- reaction of the SiGe oxide model cluster Si(OH)₃-OGe(OH)₃ with H₃PO₄ and H₃O⁺ in water that breaks the Si–O bond, associative mechanism, 3 additional explicit waters, preformed etchant complex at 1 mol/L: ωB97M-V/C-PCM//B3LYP-D4 (remark: this method missed its lab check; the change with temperature is unreliable) log10 of the Eyring rate per bond in s⁻¹ (80 °C, 1 mol/L of preassociated etchant) 0.5, log10 of the Eyring rate per bond in s⁻¹ (160 °C, 1 mol/L of preassociated etchant) 0.5
- dissociation step *CHC(O)O → *CO₂ + *CH on the (111) facet of Pt: rev-vdW-DF2 (remark: this method missed its lab check) activation barrier from the adsorbed reactant 0.70 eV